We ran PBEsol on Ga substituting for Si (site 2 of 4) in Si in C2/m (6.25% Ga) and found that its calculated energy separation between the highest filled and lowest empty states is 0.000 eV. When a neutral Re monovacancy in ReAg$_{2}$Cl$_{6}$ in R$\bar{3}$, no. 148 (36-atom supercell) is calculated with HSEsol (remark: not the ground state), the calculated energy separation between the highest filled and lowest empty states is 0.226 eV, the cell spin magnetic moment is 5 μ_B and the largest atomic spin magnetic moment is 1.903 μ_B. When a neutral Ge-on-Sn antisite in SnGe3 in P63mc (32-atom cell) is calculated with PBE, the calculated energy separation between the highest filled and lowest empty states is 0.000 eV. We ran rVV10 on a neutral O vacancy (4-fold site) in CdSnO3 in R32 (30-atom cell) and found that its calculated energy separation between the highest filled and lowest empty states is 0.000 eV. We ran HSE06 on a neutral Sb-on-Te antisite (next to 4 Bi and 2 Sb) in a sheet of BiSbTe3 (20-atom cell) and found that its calculated energy separation between the highest filled and lowest empty states is 0.000 eV. We ran PBEsol0 on Bi at the Sn position (site 3 of 3) in HfSn$_{3}$S$_{8}$ in Cm, no. 8 (1 in every 6 substituted) and found that its calculated energy separation between the highest filled and lowest empty states is 0.000 eV. We ran PBEsol on a neutral Ge monovacancy (site 3 of 4) in GeSi$_{2}$ in P3m1, no. 156 (48-atom supercell) and found that its calculated energy separation between the highest filled and lowest empty states is 0.000 eV. When O at the N position (next to 3 Ge and 1 Mg) in magnesium germanium nitride (MgGeN$_{2}$) in R3m, no. 160 (1 in every 14 substituted) is calculated with PBEsol, the calculated energy separation between the highest filled and lowest empty states is 0.000 eV. When Ga at the Ge position (site 6 of 9) in ordered Ge$_{0.75}$Si$_{0.25}$ in Cm, no. 8 (5.56% Ga doping) is calculated with PBE, the calculated energy separation between the highest filled and lowest empty states is 0.000 eV. We ran PBEsol on a neutral C monovacancy (6-fold site) in Ga$_{4}$C$_{3}$ in R$\bar{3}$m, no. 166 (28-atom supercell) and found that its calculated energy separation between the highest filled and lowest empty states is 0.000 eV. When N substituting for O (next to 1 Ge and 2 Si) in GeSiO4 in Cmmm (under +1% of biaxial strain in the (001) plane ({001} on the underlying tetragonal axes), 12.5% N) is calculated with HSE06@PBE, the calculated energy separation between the highest filled and lowest empty states is 2.423 eV, the cell spin magnetic moment is 1 μ_B and the largest atomic spin magnetic moment is 0.308 μ_B. We ran PBEsol on Cu at the Cd position in NaCdSb in Pnma, no. 62 (1 in every 8 substituted) and found that its calculated energy separation between the highest filled and lowest empty states is 0.000 eV. When P at the Ge position (site 3 of 5) in ordered Si$_{0.375}$Ge$_{0.625}$ in P3m1, no. 156 (20% P doping) is calculated with HSE06, the calculated energy separation between the highest filled and lowest empty states is 0.000 eV. We ran r2SCAN+rVV10 on Al substituting for Si in MgZnSiO4 in Imma (1 in 8) and found that its calculated energy separation between the highest filled and lowest empty states is 0.000 eV. When a neutral S vacancy in TlScS2 in P63/mmc (under +1% of biaxial strain in the (0001) plane, 32-atom cell) is calculated with PBE, the calculated energy separation between the highest filled and lowest empty states is 0.000 eV. We ran HSEsol on a neutral S monovacancy in WMoS$_{2}$Te$_{2}$ in P$\bar{6}$m2, no. 187 (24-atom supercell) (remark: doubtful: the moment doesn't fit the electron count, so bands are partly filled on this k-mesh) and found that its calculated energy separation between the highest filled and lowest empty states is 0.000 eV, its cell spin magnetic moment is 1.5 μ_B and its largest atomic spin magnetic moment is 0.418 μ_B. When a neutral As-on-Ga antisite defect (site 2 of 2) in InGaAlAs$_{3}$ in Pm, no. 6 (24-atom supercell) is calculated with PBEsol, the calculated energy separation between the highest filled and lowest empty states is 0.000 eV. When Ge at the P position (next to 1 Al and 3 Ga) in Ga$_{2}$AlP$_{2}$Sb in P3m1, no. 156 (1 in every 8 substituted) is calculated with PBEsol, the calculated energy separation between the highest filled and lowest empty states is 0.000 eV. We ran LDA on a neutral Hg monovacancy in wurtzite mercury telluride in P6$_{3}$mc, no. 186 (36-atom supercell) and found that its calculated energy separation between the highest filled and lowest empty states is 0.000 eV. When Nb at the Zr position in Ba$_{2}$ZrSnO$_{6}$ in P4/mmm, no. 123 (1 in every 4 substituted) is calculated with r2SCAN, the calculated energy separation between the highest filled and lowest empty states is 0.000 eV. When a neutral Sb vacancy (site 5 of 7) in In8PSb7 in P1 (32-atom cell) is calculated with PBEsol, the calculated energy separation between the highest filled and lowest empty states is 0.000 eV. We ran PBEsol on a neutral Ti monovacancy (site 1 of 3) in ordered Hf$_{0.25}$Ti$_{0.75}$O$_{2}$ in P2, no. 3 (24-atom supercell) and found that its calculated energy separation between the highest filled and lowest empty states is 0.000 eV. We ran PBEsol on ordered In$_{0.875}$Al$_{0.125}$N in P$\bar{4}$2m, no. 111 and found that its calculated energy separation between the highest filled and lowest empty states is 0.000 eV. When Cs$_{2}$Te$_{5}$ in Cmcm, no. 63 is calculated with PBE, the calculated energy separation between the highest filled and lowest empty states is 0.168 eV and the calculated max. energy gap near E$_{F}$ is 0.269 eV. We ran LDA on Sb at the Sn position in inverse perovskite Sr$_{3}$SnO (1 in every 7 substituted) and found that its calculated energy separation between the highest filled and lowest empty states is 0.000 eV. When a neutral Mo monovacancy in Ba$_{2}$CaMoO$_{6}$ in I4/m, no. 87 (40-atom supercell) is calculated with B3LYP, the calculated energy separation between the highest filled and lowest empty states is 1.785 eV, the cell spin magnetic moment is 6 μ_B and the largest atomic spin magnetic moment is 0.930 μ_B. We ran PBEsol on C at the N position (next to 1 Ga and 3 In) in In$_{2}$GaN$_{3}$ in P6$_{3}$mc, no. 186 (5.56% C doping) and found that its calculated energy separation between the highest filled and lowest empty states is 0.000 eV. When Pb$_{5}$SnS$_{4}$Se$_{2}$ in P1, no. 1 is calculated with optB86b-vdW, the calculated energy separation between the highest filled and lowest empty states is 0.037 eV. When a neutral Ge monovacancy (site 1 of 2) in ordered Ge$_{0.3}$Si$_{0.7}$ in Imm2, no. 44 (30-atom supercell) is calculated with PBEsol, the calculated energy separation between the highest filled and lowest empty states is 0.000 eV. When a neutral Al monovacancy (next to 1 As and 3 Bi) in GaAl$_{3}$As$_{3}$Bi in R3m, no. 160 (32-atom supercell) is calculated with HSE06, the calculated energy separation between the highest filled and lowest empty states is 0.000 eV. We ran r2SCAN+rVV10 on Sb at the Mo position (site 1 of 3) in ordered MoS$_{0.5}$Se$_{1.5}$ in P$\bar{6}$m2, no. 187 (1 in every 12 substituted) and found that its calculated energy separation between the highest filled and lowest empty states is 0.000 eV. When B20 cobalt monogermanide in P2$_{1}$3, no. 198 is calculated with PBE0, the calculated energy separation between the highest filled and lowest empty states is 0.000 eV.